Formula	Symmetry	System	Functional	Computed band gap Eg [eV]	lab value
Cu3N	Pm-3m	on the r2SCAN structure	PBE0	1.47	band gap = 1.75 eV